Computed values

With HISS, we obtain for HfTiV2Se2Te6 [P1] (on the lattice of HfTiZr2Se2Te6) a maximum spin magnetic moment on a single atom of 2.003 μB. Calculations on Al4Cu2NbW [C222, orthorhombic] (P-4m2 atomic arrangement) with GGA-PBEsol yield an atomic volume of 14.5 Å3/atom.